Calculations on orthorhombic InMn2 (No. 63) with HSE06 (remark: not the ground state; doubtful: it relaxed to a cell whose proportions differ from the given one's by over 8%) yield a formation energy of 0.03 eV atom⁻¹.

With PBEsol, we obtain for tetragonal GaMn8 (No. 139) a formation energy of -0.03 eV atom⁻¹.

With r2SCAN, we obtain for Ba2AuO2Br (R-3m) a formation energy of -2.27 eV atom⁻¹.

Calculations on monoclinic Pb2SrBaTe4 (No. 10) with PET-MAD-S 1.6 (machine-learned potential) yield a formation energy of -1.28 eV atom⁻¹.

Calculations on trigonal AuAg2 (No. 164) with PBEsol yield a formation energy of -0.03 eV atom⁻¹.

Calculations on rhombohedral Sn2InCuO6 (No. 146) with TM (remark: doubtful: it includes the strain energy of another functional's geometry) yield a formation energy of -1.51 eV atom⁻¹.

With r2SCAN, we obtain for orthorhombic La6GePb2 (No. 38) a formation energy of -0.68 eV atom⁻¹.

With HSE06, we obtain for tetragonal AlCu2Nb (No. 123) a formation energy of -0.11 eV atom⁻¹.